Within CCSD(T)//ωB97X-D3(BJ), the gas-phase conversion of PtCl2(CO)2 to Pt(SiCl3)Cl(CO)2 via silylation by SiHCl3 with release of HCl (remark: not checked against measurements) is found to have a reaction enthalpy ΔH<sub>r</sub> (298 K) of -35.0 kJ/mol. Within r2SCAN, F-43m AlAs with [Si_Al] = 1.4×10²¹ cm⁻³ (6.25% of Al sites) (neutral dopants arranged periodically, cell fixed to the undoped r2SCAN cell) (remark: not checked against measurements) is found to have a spin–orbit coupling (SOC) contribution to the Fermi level position above the conduction band bottom for rigid-band filling of the pure host to the same electron density of 0.000 eV. Within r2SCAN, an O atom (bonded to 3 In and 1 Ga at 1.96 to 2.32 Å) in amorphous InGaZnO_x (In/Ga/Zn molar ratio 3/2/1) (quenched structure 4, no defects) (remark: such values missed their lab check; a learned potential made the glass) is found to have a ¹⁷O quadrupole coupling C_Q (eQV_zz/h) of 2.24 MHz and a quadrupolar asymmetry of 0.75. Within rev-vdW-DF2, the band of the antisymmetric deformation of CH3 bonded to Ru and Si (the lower in wavenumber of 2 such; 2 modes per cell) at the reacting site before the step Cl* + SiMe3* → SiMe3Cl (earlier: SiMe3Cl dissociates at its bond to Cl) on bare Ru(0001) (1.0 nm² cell) (remark: not checked against measurements) is found to have an out-of-plane IR intensity per cell of 2.4 km/mol. Within RPBE on rescaled r2SCAN geometries, cleavage on the (01-12) plane of Pd2Al3 [P-3m1] (D513 structure, cut between atomic planes 1.93 Å apart, with Pd and Al outermost on both sides) (remark: not checked against measurements; the indices depend on the axes' setting, which may be turned 180° about c from the usual one) is found to have an ideal work of separation to form two surfaces relaxed with (1×1) periodicity of 2.64 J m-2, an unrelaxed work of separation (both surfaces combined) of 2.72 J m-2 and a maximum traction under rigid separation (estimated at the r2SCAN peak-traction opening) of 18.7 GPa. Within r2SCAN on HSE06 geometries, a palladium substitutional on aluminum in α-Al<sub>2</sub>O<sub>3</sub> (charge -1, spin 1, about C3 symmetry, nucleus: Al with 6 O at 1.89 to 1.95 Å, 2.68 Å from the atom with the most spin) is found to have a ²⁷Al nuclear quadrupole coupling constant (NQCC) of 1.97 MHz and a net spin within the atom's Voronoi cell of -0.003 electrons. The band of the symmetric N-H stretch of weakly hydrogen-bonded NH2 bonded to Si (5 modes per cell) at the reacting site before the step Ru(dmbd)(CO)3 → Ru(dmbd)(CO)2* + CO (dmbd = 2,3-dimethylbutadiene) on β-Si3N4(0001) with 6.0 NH2 and 6.0 NH per nm² (1.5 nm² cell) was studied in rev-vdW-DF2 (remark: such values missed their lab check in r2SCAN+rVV10), where its intensity-weighted ⟨ν̃_harm⟩ equals 3392 1/cm. Within r2SCAN+rVV10, yttrium and tungsten co-doped tetragonal-phase Hf<sub>0.5</sub>Zr<sub>0.5</sub>O<sub>2</sub> (P42/nmc), at 6.25% and 3.12% of cation sites, respectively (σ = 0, single SQS configuration, Zr<sub>15</sub>Hf<sub>14</sub>Y<sub>2</sub>WO<sub>64</sub>) is found to have a mean Born charge of yttrium of 4.01 e, a mean Born charge of hafnium of 5.33 e, a mean Born charge of zirconium of 5.40 e, a mean Born charge of tungsten of 6.29 e and a mean Born charge of oxygen of -2.65 e. Within r2SCAN, rhodium diffusion by exchange with a vacancy in W [#229] (W-site substitutional–vacancy pair, vacancy also on the W site) (remark: this method missed its lab check on differences between solutes) is found to have an activation energy for diffusion including vacancy formation, thermal equilibrium vacancies of 4.82 eV and an activation energy of diffusion at a fixed vacancy concentration of 1.21 eV. Within LAK on r2SCAN geometries, a Zn atom (bonded to 4 O; 3.26 Å from the defect) at interstitial H (charge -1; as H on metal; nearest metals In at 1.8 Å, In at 2.0 Å, Zn at 2.4 Å, Zn at 2.7 Å and In at 3.2 Å) in amorphous In-Ga-Zn oxide (In:Ga:Zn = 2:1:2) (remark: such values missed their lab check; a learned potential made the glass; usually not the lowest form at this charge) is found to have a QCC C_Q for Zn-67 of -10.1 MHz. A complex of a tantalum substitutional on hafnium and a lanthanum substitutional on hafnium in ordered Hf<sub>0.5</sub>Zr<sub>0.5</sub>O<sub>2</sub> [#7] (polar orthorhombic phase, Hf and Zr in alternate (001) planes, charge +1, spin 1/2, about C1 symmetry, nucleus: Hf with 7 O at 2.03 to 2.26 Å, 2.1 Å from the atom with the most spin) was studied in PBEsol on HSE06 geometries (remark: a lower, rearranged state exists; the isotropic part lacks core polarization), where its isotropic component of the ¹⁷⁷Hf hyperfine tensor equals -17.4 MHz and its ¹⁷⁷Hf dipolar HFC A<sub>dip</sub> (A∥ = A<sub>iso</sub> + 2A_dip) equals -0.75 MHz. the oxidation of Si(OH)<sub>3</sub>-H at the Si-H bond by aqueous H<sub>2</sub>O<sub>2</sub> in the presence of HF (3 extra waters included explicitly, relative to the preassociated etchant at 1 M, multistep oxidation path) was studied in PBE0-D3(BJ)/SMD//B3LYP-D4 (remark: this method missed its lab check), where its Gibbs free energy of the reactant complex relative to the separated reactants at 25 °C equals 12.8 kJ/mol, its ΔG<sub>TS1</sub> referenced to the separate reactants (Si–O bond making and H transfer, T = 25 °C) equals 63.6 kJ/mol, its free energy ΔG of the reaction intermediate referenced to infinitely separated reactants (adduct, 25 °C) equals 59.6 kJ/mol, its free energy of the second transition state (H–O bond forming, Si–H and O–O bonds breaking, hydrogen transfer) with respect to the isolated reactants at 25 °C equals 96.2 kJ/mol and its relative Gibbs energy of the post-reaction complex (25 °C, separated reactants as zero) equals -461.6 kJ/mol. Within r2SCAN, bulk Ge (Fd-3m) containing Cd_Ge defects at a site fraction of 1.56% (6.8×10²⁰ cm⁻³) (neutral dopants on a regular lattice, r2SCAN cell of the dopant-free crystal, SOC off, L valley used for the CBM) (remark: not checked against measurements; the band is ill-defined at some k-points; the Fermi level is uncertain) is found to have a distance of E<sub>F</sub> below the VB edge of 0.430 eV and an E<sub>CBM</sub> − E<sub>F</sub> of 0.675 eV. Within r2SCAN+rVV10, the reaction Cu* + 2 Cl* + Htfac(g) → Cu vacancy + CuCl(tfac)(g) + HCl(g) (tfac = trifluoroacetylacetonate) at a top Cu atom (originally bonded to 4 Cl) on CuCl2(001) (1.67 nm² cell) (remark: this method missed its lab check on which materials etch; a lower magnetic state may exist) is found to have an energy of the overall reaction per atom removed of 3.17 eV. a bilayer of SnSSe (S-Sn-Se from the bottom) on SnSSe (Se-Sn-S from the bottom) in AcB AcB stacking (stacking written from the bottom layer up, anion sites capitalized) was studied in rev-vdW-DF2 (remark: not checked against measurements; sensitive to the choice of valence shells), where its energy relative to AcB CbA stacking equals -27.58 meV per unit cell and its spacing of the atomic planes bounding the van der Waals gap equals 2.798 angstrom. The etch step (*Ge)2(*GeF)GeF + HF(g) → (*Ge)2GeF2 + *GeHF (HF breaking the Ge-Ge dimer bond) on dimerized Ge(100)-(2×1) with one terminal Ge-F bond per dimer atom (1.28 nm² surface cell) was studied in r2SCAN+rVV10 (remark: not checked against measurements), where its adsorption energy E<sub>ads</sub> before reaction (negative = exothermic) equals -0.58 eV. Within RPBE//rev-vdW-DF2, CH<sub>3</sub>CHCH<sub>2</sub>* → CH<sub>3</sub>CHCH* + H* on Al/Cu-terminated η2-CuAl(001) (axes b < c < a) (remark: not checked against measurements) is found to have a reaction energy E<sub>rxn</sub>, non-interacting separate adsorbates of 0.70 eV. Within r2SCAN ΔSCF on r2SCAN+rVV10 geometries, a surface Co atom (bonded to 9 Co, and to C of the adsorbate; 0.1 Å above the adsorbate-free surface's top heavy atom; one of 3 alike) beside the adsorbed product of the step InMe3 → InMe2* + Me* on clean Co(0001) surface (at a coverage of 1.19/nm²) (remark: its lab check passed, but had no case like this; its calibration, in a metal, may not carry over; the product may have lower forms; about the mean of a spin-split line) is found to have a binding energy of the Co 2p3/2 photoemission line (zero at the Fermi level, calibrated using one measured line) of 778.36 eV. one adsorbed S atom on an Au(100) substrate was studied in PBEsol (remark: not checked against measurements), where its atomic adsorption energy with respect to the isolated atom (negative means binding) equals -4.271 eV. Within r2SCAN+rVV10, a cluster of 4 Mg atoms on the bare monoclinic HfO<sub>2</sub>(-111) surface (lowest-energy geometry found, no chemical reaction with the support) (remark: this method missed its lab check; the flat form isn't level) is found to have a formation energy per atom relative to the bulk metal of 0.56 eV, a binding energy per atom relative to free atoms (positive = bound) of 1.26 eV and an E<sub>frag</sub> (2 + 2 atoms, fragments adsorbed) of 0.77 eV. The reaction OH* + NH3 → NH2* + H2O (surface group's replacement) on α-cristobalite SiO<sub>2</sub>(101) slab with 4.9 single Si–OH groups per square nanometer of surface (1.63 nm² supercell) was studied in r2SCAN+rVV10, where its saddle-point distance R(H···O) of the bond formed in the reaction equals 1.50 angstrom, its saddle-point distance R(Si···N) of the bond formed in the reaction equals 1.83 angstrom, its TS bond length of the scissile N-H bond equals 1.09 angstrom, its TS bond length of the scissile Si-O bond equals 2.44 angstrom and its lower bound for the imaginary frequency ν‡ at the saddle point equals 264 1/cm. Within HSE06, a complex of the oxygen vacancy and a hafnium substitutional on germanium in α-quartz GeO<sub>2</sub> (q = +1, S = 1/2, approximately C1 symmetry) (remark: this charge is never the stable one) is found to have a net spin magnetization summed over all Ge sites of 0.64 electrons, a net spin magnetization summed over all Hf sites of 0.00 electrons and a net spin magnetization summed over all O sites of 0.36 electrons. Within CCSD(T)//ωB97X-D3(BJ), the gas-phase ligand exchange NbBr5 + BCl3 → NbBr4Cl + BBrCl2 (remark: not checked against measurements) is found to have a reaction enthalpy ΔH<sub>r</sub> (298 K) of 11.6 kJ/mol. Within PBEsol ΔSCF on r2SCAN+rVV10 geometries, a Cl atom (bonded to 3 Ta of the surface) of the adsorbed product of the step BCl3 → BCl2* + Cl* on bare Ta(110) (coverage 0.81 per nm²) (remark: its lab check passed, but had no case like this; the product may have lower forms) is found to have a binding energy of the Cl 2p3/2 photoemission line (zero at the Fermi level, calibrated using one measured line) of 199.76 eV. A struck Si lattice atom in ordered Si<sub>0.5</sub>Ge<sub>0.5</sub> [#216] (144-atom simulation box at 0 K, 4 bonded Ge neighbours, knock-on along [-1 0.15 0.55] at 46° to the direction towards one of them, Ge atom 4.5 Å forward along the recoil axis and 1.1 Å off it) was studied in r2SCAN molecular dynamics (remark: not checked against measurements; may depend on the cell's size, as an interstitial ended nearer an image of its vacancy; the damage lies in a narrow window, as a stronger kick left none; from the kinematics of one head-on collision with a free atom), where its kinematic threshold energy E<sub>th</sub> of incident Xe ions for any lasting lattice damage equals 48.9 eV and its E<sub>min</sub> of electrons to transfer E<sub>d</sub> (any surviving defect) equals 284 keV. oxygen vacancy near the Al<sub>2</sub>SiO<sub>5</sub>/GaN(0001) interface (1.5 Å into the amorphous Al2SiO5 from interface 2, the N face, (000-1), of GaN against Al2SiO5, at a site bonded to 2 Al + 1 Si, Fermi level at the VBM of GaN, against O2 molecules) was studied in HSE06 (remark: one site in one model; not checked against measurements), where its E<sub>f</sub> (q = +1) equals 3.63 eV and its E<sub>f</sub> (q = 0) equals 5.70 eV. Within transition-state theory on r2SCAN+rVV10, the reaction SiH2Cl* → SiH2* + Cl* (further dissociation; following SiH2Cl2 → SiH2Cl* + Cl*; the grafted Si is bonded to one Pt of the surface) on bare Pt(111) (1.07 nm² cell) (remark: not checked against measurements; its electronic state is in doubt) is found to have a log₁₀ of the first-order rate constant for barrier crossing at 100 °C, in s⁻¹ of 7.1, a log₁₀ of the first-order rate constant for barrier crossing at 200 °C, in s⁻¹ of 8.3, a log₁₀ of the first-order rate constant for barrier crossing at 300 °C, in s⁻¹ of 9.0 and a log₁₀ of the first-order rate constant for barrier crossing at 400 °C, in s⁻¹ of 9.5. Within r2SCAN, a tantalum substitutional on aluminum in wurtzite AlN (M<sub>tot</sub> = 0 μ_B at q = +2, M<sub>tot</sub> = 1 μ_B at q = +1) (remark: this method missed its lab check) is found to have a charge-state transition level (+2/+1) referenced to the VBM of 2.85 eV and a charge-state transition level (+2/+1) under the CBM of 2.05 eV. A copper substitutional on zinc in ordered Mg<sub>0.125</sub>Zn<sub>0.875</sub>Se [#216] (atomically ordered alloy, substitution at the 4b Wyckoff site, 4 neighbouring Se atoms, average site–Se distance 2.47 Å) was studied in r2SCAN, where its no. of unpaired electrons for defect charge 0 equals 1 and its no. of unpaired electrons for defect charge -1 equals 0.0. Within ωB97M-V//r2SCAN+rVV10, the reaction WF5* → WF4* + F* (further dissociation; following WF6 → WF5* + F*; the grafted W is bonded to two O of the surface) on bare monoclinic ZrO2(-111) (1.33 nm² cell) (remark: not checked against measurements) is found to have an energy of the products relative to the reactants of -0.11 eV and a reaction energy to the product, at the best site found of -0.87 eV. Within RPBE ΔSCF on r2SCAN+rVV10 geometries, a surface Ni atom (bonded to H and 9 Ni, and to C of the adsorbate; level with the adsorbate-free surface's top heavy atom; one of 2 alike) beside the adsorbed product of the step ZnEt2 → ZnEt* + Et* on bare Ni(111) (coverage 1.20 per nm²) (remark: its lab check passed, but had no case like this; its calibration, in a metal, may not carry over; the product may have lower forms; about the mean of a spin-split line) is found to have a binding energy of the Ni 2p3/2 photoemission line (zero at the Fermi level, calibrated using one measured line) of 851.91 eV. the reaction NHN* → N2* + H* on Ir(100) was studied in harmonic transition-state theory on rev-vdW-DF2 (remark: this method missed its lab check on barriers), where its 200 °C forward rate constant, log10(k/s⁻¹) equals 4.7, its 300 °C forward rate constant, log10(k/s⁻¹) equals 6.3, its 400 °C forward rate constant, log10(k/s⁻¹) equals 7.3 and its log10 of the site-normalized backward rate constant in s⁻¹ at unit coverages, 300 °C equals -0.2.